Within HSE06, the $\mathrm{Ga_{As}}$-$\mathrm{Te_{As}}$ complex in ZB gallium monoarsenide (charge 0, spin 1/2, about Cs symmetry, nucleus: As with 4 Ga at 2.43 to 2.49 Å, 3.96 Å from the atom with the most spin, mean of 2 alike) (remark: the isotropic part lacks core polarization; in a test radical the isotropic part was over 25% off the all-electron value) is found to have a ⁷⁵As isotropic hyperfine coupling constant a$_{iso}$ of 31.3 MHz and a ⁷⁵As dipolar hyperfine coupling A$_{dip}$ (A∥ = A$_{iso}$ + 2A_dip) of 9.73 MHz.